Compound; Space group; Case; Functional; Result
Ta₃V₂C₅; -; thin (100)-oriented layer, thickness ≈ 9 Å, indexed as {211} in the underlying cubic cell; rev-vdW-DF2; mean density of states in a window of roughly ±0.2 eV centred on E_F 0.383 states/eV per atom
Co₂PtNi; P4/mmm; V_Co⁰ defect, 32-atom cell, μ_i = μ_i(pure element); DFT (PBEsol); defect formation energy 1.6 eV